Computed values

Mg_Rh at the (111) CTB in metallic rhodium (Rh) in Fm-3m was studied in r2SCAN meta-GGA (remark: this method missed its lab check), where its Δγ per 1% of sites (dilute random solution estimate) equals -6.4 mJ/m².

Within r²SCAN with HSE06 band edges, an interstitial lithium atom in bixbyite indium sesquioxide in Ia-3 (chemical potentials referenced to the elemental phases) (remark: a lower state may be missing; not checked against measurements) is found to have a formation energy (EF = Eg/2) of -2.46 eV and a most stable charge state with the Fermi level at midgap of 1 e.

Within B2GP-PLYP-D3(BJ)//ωB97X-D3(BJ), the gas-phase dissociative electron attachment e⁻ + WOF4 → WOF3 + F⁻ (remark: not checked against measurements) is found to have a thermochemical onset at 0 K of 2.24 eV.

The etch step (*Ge)(*GeH)2GeH + H2O(g) + H2O(g) → (*Ge)(*GeH)GeH(OH) + *GeH2 + H2O(g) (H2O breaking the Ge-Ge chain bond, with a second H2O as the proton's relay) on hydrogen-terminated germanium (110) with one Ge-H bond per top-layer atom (periodic slab with a lateral area of 1.36 nm²) was studied in transition-state theory on r²SCAN+rVV10 (remark: this method missed its lab check on barriers), where its log10 of the rate constant in s⁻¹ for reaction from the adsorbed state at 25 °C equals -22.3, its log10 of the rate constant in s⁻¹ for reaction from the adsorbed state at 250 °C equals -9.1 and its log10 of the rate constant in s⁻¹ for reaction from the adsorbed state at 600 °C equals -2.3.